As10Te3 in R-3m
functional: r²SCAN+rVV10
absorption of a small sphere in water (400 to 700 nm): 7.0 μm²/μm³
absorption of a small sphere in water (700 to 1350 nm): 2.3 μm²/μm³

Y6WTe2 in P-62m
functional: r²SCAN+rVV10
calculated band gap: 0.00 eV

CrMnCo2 in P4/mmm
functional: r2SCAN
interband ε2 (0.5 eV): 98
interband ε2 (0.75 eV): 61
interband ε2 (1 eV): 30
interband ε2 (1.25 eV): 22
interband ε2 (1.5 eV): 21
interband ε2 (2 eV): 20

Zr5Co2Au2 in Cmce
functional: r2SCAN
interband ε2 (3 eV): 18
interband ε2 (5 eV): 7.6

BaCa2LaAu4 in R-3m
functional: r2SCAN
electrons per atom (filled shells, Au 5d): 9.8
band centre from the Fermi level (filled shells, Au 5d): -4.69 eV

CaLa2PdIn3Ge2 in Amm2
functional: r2SCAN
bulk modulus: 67 GPa

Li2ZrCl6 in R-3
functional: r²SCAN+rVV10
distance to the next valence band: 0.09 eV

ScPd6Tl in P4/mmm
functional: r2SCAN
colour CIELAB (L*): 80
colour CIELAB (a*): 2
colour CIELAB (b*): -4
colour CIELAB (C*): 5